| formula | system | method | remark | result |
|---|---|---|---|---|
| SiMe3(OEt) adsorbed on Si(100)-(2×1), with one OH and one H on each dimer, and every OH on the same side of the row | non-dissociative adsorption, θ = 0.85 nm⁻² | RPBE-D3//r2SCAN+rVV10 | not checked against measurements | adsorption energy (negative if bound) -0.68 eV |
| pristine RuAl (110) facet | surface Ru atom (bonded to 6 Al and 4 Ru, and to N of the adsorbate; 0.2 Å above the adsorbate-free surface's top heavy atom) beside reacted N2O (split into N2 (on Ru) and O (on Al and Ru)), areal coverage of 1.00 per square nanometer | RPBE ΔSCF on r2SCAN+rVV10 geometries | its lab check passed, but had no case like this; other products may be lower | core-level Ru 3d5/2 binding-energy shift (relative to the substrate's own line) 0.44 eV |